Calculations on [Ni(HSO₄)(H₂O)₅]+ (solvent: water) (octahedral, triplet, ligand bound by 1 sulfuryl O, protonated at sulfuryl O; ligand, in any protonation state: sulfate) with B3LYP-D4/C-PCM with no outer waters yield an oxygen–hydrogen bond length for the most positive hydrogen of 0.973 Å, a ZPVE of 404.3 kJ/mol and a Ni coordination number of 6.
With B3LYP-D4/C-PCM with no outer waters, we obtain for aqueous [Ru(NO3)2(H2O)4]⁺ (octahedral, doublet, ligand bound by 2 O; ligand, in any protonation state: nitrate) an oxygen–hydrogen bond length for the most positive hydrogen of 0.974 Å, a ZPVE of 358.0 kJ/mol and a Ru coordination number of 6.
Calculations on aqueous [Cu(CH4N2O)(H2O)5]²⁺ (octahedral, doublet, ligand bound by 1 carbonyl O; ligand, in any protonation state: urea) with B3LYP-D4/C-PCM with no outer waters yield an oxygen–hydrogen bond length for the most positive hydrogen of 0.973 Å, a ZPVE of 489.2 kJ/mol and a Cu coordination number of 6.
With B3LYP-D4/C-PCM with no outer waters, we obtain for aqueous-phase [B(OH)₄]− (singlet, tetrahedral structure) an oxygen–hydrogen bond length for the most positive hydrogen of 0.967 Å, a ZPVE of 156.0 kJ/mol, a ν_sym(B–ligand) in the harmonic approximation of 734 1/cm and a B coordination number of 4.